DFT results

| Compound | Space group | Method | Result |
|---|---|---|---|
| Y6P5Te | C2/m | r²SCAN | yttrium 4d density of states at the Fermi energy per eV per yttrium atom 0.27; phosphorus 3p density of states at the Fermi energy per eV per phosphorus atom 0.050; tellurium 5s density of states at the Fermi energy per eV per tellurium atom 0.001; tellurium 5p density of states at the Fermi energy per eV per tellurium atom 0.049 |
| Sc<sub>2</sub>MnGa<sub>3</sub> | Fmmm | r²SCAN | scandium 3d density of states at the Fermi energy per eV per scandium atom 0.71; manganese 3d density of states at the Fermi energy per eV per manganese atom 0.49; gallium 4s density of states at the Fermi energy per eV per gallium atom 0.016; gallium 4p density of states at the Fermi energy per eV per gallium atom 0.20 |
| BaPtSi<sub>2</sub> | Pmmn | r²SCAN | barium 5d density of states at the Fermi energy per eV per barium atom 0.39; platinum 5d density of states at the Fermi energy per eV per platinum atom 0.22; silicon 3p density of states at the Fermi energy per eV per silicon atom 0.32 |
| Sr<sub>3</sub>Zn<sub>3</sub>In<sub>2</sub> | Cmcm | r²SCAN | strontium 4d density of states at the Fermi energy per eV per strontium atom 0.63; zinc 3d density of states at the Fermi energy per eV per zinc atom 0.007; indium 5s density of states at the Fermi energy per eV per indium atom 0.033; indium 5p density of states at the Fermi energy per eV per indium atom 0.71 |